First-principles data

When the Sc_{Si}–F_{C} pair in 4H-SiC (P6_3mc, no. 186) (4H polytype, charge -1, spin 1/2, on the hexagonal site of Si and the quasi-cubic site of C, about Cs symmetry, nucleus: C with 4 Si at 1.88 to 1.94 Å, 3.46 Å from the atom with the most spin, mean of 2 alike) is calculated with HSE06, the isotropic ¹³C hyperfine coupling a is 41.7 MHz, the axial ¹³C hyperfine coupling b (A∥ = a + 2b) is 3.49 MHz, the net spin on the atom (in its Voronoi cell) is 0.047 electrons, the net s spin on the atom (in its PAW sphere) is 0.006 electrons and the net p spin on the atom (in its PAW sphere) is 0.017 electrons. We ran HSE06 on Ni on C's site in C (Fd-3m) (charge +1, spin 1/2, about C2v symmetry, nucleus: C with 4 C at 1.51 to 1.55 Å, 2.62 Å from the atom with the most spin, mean of 4 alike) and found that its isotropic ¹³C hyperfine coupling a is 5.56 MHz, its axial ¹³C hyperfine coupling b (A∥ = a + 2b) is 1.29 MHz, its net spin on the atom (in its Voronoi cell) is 0.008 electrons, its net s spin on the atom (in its PAW sphere) is 0.001 electrons and its net p spin on the atom (in its PAW sphere) is 0.005 electrons.